r2SCAN predicts that zinc-blende GeC in F-43m has a density of 5.88 g/cm³ and a cohesive energy of 5.36 eV/atom. In experiments on HgWO4 (C2/c), the density is 9.212 g/cm³ (monoclinic). r2SCAN+rVV10 gives mercuric tungstate (HgWO$_4$) in C2/c a density of 9.29 g/cm³, an energy above competing phases of -34 meV/atom and a cohesive energy of 5.14 eV/atom. r2SCAN gives TiBi$_2$ in I4/mcm a density of 10.55 g/cm³, an energy above competing phases of -2 meV/atom, a cohesive energy of 3.25 eV/atom and a states at Fermi level of 0.31 per eV per atom. r2SCAN predicts that BiWO$_4$ in Cmcm has a density of 9.29 g/cm³, an energy above competing phases of 47 meV/atom, a cohesive energy of 5.51 eV/atom and a states at Fermi level of 0.19 per eV per atom. In the lab, GaP (F-43m) shows a density of 4.1297 g/cm³ (single crystal, 300 K) and a cohesive energy of 167 kcal/mol, or 3.621 eV per atom (atomization energy per formula unit). r2SCAN+rVV10 predicts that 2H-gallium monophosphide has a density of 4.16 g/cm³, an energy above competing phases of 10 meV/atom and a cohesive energy of 3.79 eV/atom. r2SCAN+rVV10 gives GdCoAl$_5$ in P4/mmm a density of 4.88 g/cm³, an energy above competing phases of 23 meV/atom, a cohesive energy of 4.44 eV/atom and a states at Fermi level of 0.26 per eV per atom. r2SCAN predicts that Sr$_7$Pb$_3$N$_2$ in Cmmm has a density of 5.90 g/cm³, an energy above competing phases of -32 meV/atom, a cohesive energy of 3.34 eV/atom and a states at Fermi level of 0.13 per eV per atom. r2SCAN predicts that Bi$_3$ScO$_6$ in R$\bar{3}$ has a density of 7.95 g/cm³, an energy above competing phases of 59 meV/atom and a cohesive energy of 4.66 eV/atom. r2SCAN predicts that ScHf$_4$N$_4$ in I4/m has a density of 11.66 g/cm³, an energy above competing phases of 77 meV/atom, a cohesive energy of 7.16 eV/atom and a states at Fermi level of 0.32 per eV per atom. r2SCAN+rVV10 gives AgIn$_{31}$Te$_{16}$Se$_{32}$ in P1 (nonmagnetic calculation) a density of 5.07 g/cm³ and a cohesive energy of 3.19 eV/atom. PBEsol predicts that Sr$_7$Bi$_{16}$TiO$_{48}$ in P$\bar{3}$1m has a density of 7.14 g/cm³, an energy above competing phases of 95 meV/atom and a states at Fermi level of 0.13 per eV per atom. r2SCAN predicts that Mn$_2$CoSn in Imm2 has a density of 7.91 g/cm³, an energy above competing phases of 142 meV/atom, a cohesive energy of 3.64 eV/atom and a states at Fermi level of 0.56 per eV per atom. r2SCAN gives YFe2B2 in I4/mmm a density of 6.20 g/cm³, an energy above competing phases of 44 meV/atom, a cohesive energy of 5.51 eV/atom and a states at Fermi level of 0.33 per eV per atom. r2SCAN gives Zr$_{10}$Al$_6$O in P$\bar{3}$1m a density of 5.49 g/cm³, an energy above competing phases of 42 meV/atom, a cohesive energy of 5.51 eV/atom and a states at Fermi level of 0.83 per eV per atom. r2SCAN+rVV10 predicts that TaNiTe$_5$ in Cmcm has a density of 7.80 g/cm³, an energy above competing phases of -21 meV/atom, a cohesive energy of 4.01 eV/atom and a states at Fermi level of 0.27 per eV per atom. r2SCAN gives CeNi$_2$Si$_2$ in I4/mmm a density of 6.78 g/cm³, an energy above competing phases of 15 meV/atom, a cohesive energy of 5.33 eV/atom and a states at Fermi level of 0.74 per eV per atom. r2SCAN+rVV10 gives La$_2$NiGa$_{10}$ in I4/mmm a density of 7.07 g/cm³, an energy above competing phases of -10 meV/atom, a cohesive energy of 3.92 eV/atom and a states at Fermi level of 0.22 per eV per atom. r2SCAN predicts that Cr$_3$Ni$_5$ in Cmmm has a density of 8.22 g/cm³, an energy above competing phases of 34 meV/atom, a cohesive energy of 4.16 eV/atom and a states at Fermi level of 0.93 per eV per atom. r2SCAN predicts that CaInF$_5$ in C2/c has a density of 3.68 g/cm³, an energy above competing phases of 32 meV/atom and a cohesive energy of 4.64 eV/atom. r2SCAN+rVV10 gives Ca$_2$Pt$_2$Si in C2/c a density of 8.12 g/cm³, an energy above competing phases of -21 meV/atom, a cohesive energy of 5.36 eV/atom and a states at Fermi level of 0.43 per eV per atom. r2SCAN predicts that Li$_2$HfN$_2$ in P$\bar{3}$m1 has a density of 7.41 g/cm³, an energy above competing phases of -111 meV/atom and a cohesive energy of 5.18 eV/atom. r2SCAN predicts that NiRhSn$_4$ in P4/mmm has a density of 8.54 g/cm³, an energy above competing phases of -2 meV/atom, a cohesive energy of 4.13 eV/atom and a states at Fermi level of 0.38 per eV per atom. Experiment gives AgF (Fm-3m) a density of 7.076 g/cm³ (rock salt (B1)) and a cohesive energy of 571 kJ/mol (heats of formation). r2SCAN+rVV10 predicts that rock-salt AgF in Fm-3m has a density of 7.22 g/cm³, an energy above competing phases of 29 meV/atom, a cohesive energy of 3.15 eV/atom and a states at Fermi level of 0.09 per eV per atom. r2SCAN+rVV10 gives Sn$_5$Se$_6$ in R$\bar{3}$m a density of 6.07 g/cm³, an energy above competing phases of 43 meV/atom, a cohesive energy of 3.47 eV/atom and a states at Fermi level of 0.37 per eV per atom.